{"compound": "gaseous MoCl2(CO)2", "system": "name: dicarbonyldichloromolybdenum", "method": "binary-encounter-Bethe (BEB) theory on Hartree-Fock orbitals with an ωB97M-V threshold", "remark": "not checked against measurements; Hartree-Fock's electronic state may differ from DFT's", "total electron-impact ionization cross section Q_ion(10 eV) [Å²]": 0.189, "total electron-impact ionization cross section Q_ion(12 eV) [Å²]": 0.582, "total electron-impact ionization cross section Q_ion(15 eV) [Å²]": 2.05, "total electron-impact ionization cross section Q_ion(20 eV) [Å²]": 5.13, "total electron-impact ionization cross section Q_ion(30 eV) [Å²]": 9.99, "total electron-impact ionization cross section Q_ion(50 eV) [Å²]": 14.2}
{"compound": "gaseous BH", "system": "name: boron monohydride", "method": "binary-encounter-Bethe (BEB) theory on Hartree-Fock orbitals with an ωB97M-V threshold", "remark": "not checked against measurements", "total electron-impact ionization cross section Q_ion(10 eV) [Å²]": 0.0439, "total electron-impact ionization cross section Q_ion(12 eV) [Å²]": 0.402, "total electron-impact ionization cross section Q_ion(15 eV) [Å²]": 0.882, "total electron-impact ionization cross section Q_ion(20 eV) [Å²]": 1.53, "total electron-impact ionization cross section Q_ion(30 eV) [Å²]": 2.38, "total electron-impact ionization cross section Q_ion(50 eV) [Å²]": 2.86}
{"compound": "gaseous MoF2Cl", "system": "name: chlorodifluoromolybdenum", "method": "binary-encounter-Bethe (BEB) theory on Hartree-Fock orbitals with an ωB97M-V threshold", "remark": "not checked against measurements; Hartree-Fock's electronic state may differ from DFT's", "total electron-impact ionization cross section Q_ion(10 eV) [Å²]": 0.0175, "total electron-impact ionization cross section Q_ion(12 eV) [Å²]": 0.136, "total electron-impact ionization cross section Q_ion(15 eV) [Å²]": 0.700, "total electron-impact ionization cross section Q_ion(20 eV) [Å²]": 2.30, "total electron-impact ionization cross section Q_ion(30 eV) [Å²]": 5.07, "total electron-impact ionization cross section Q_ion(50 eV) [Å²]": 7.62}
{"compound": "gaseous HfCl3(NMe2)", "system": "name: trichloro(dimethylamido)hafnium", "method": "binary-encounter-Bethe (BEB) theory on Hartree-Fock orbitals with an ωB97M-V threshold", "remark": "not checked against measurements; Hartree-Fock's electronic state may differ from DFT's", "total electron-impact ionization cross section Q_ion(10 eV) [Å²]": 0.125, "total electron-impact ionization cross section Q_ion(12 eV) [Å²]": 0.423, "total electron-impact ionization cross section Q_ion(15 eV) [Å²]": 2.10, "total electron-impact ionization cross section Q_ion(20 eV) [Å²]": 6.77, "total electron-impact ionization cross section Q_ion(30 eV) [Å²]": 13.3, "total electron-impact ionization cross section Q_ion(50 eV) [Å²]": 18.6}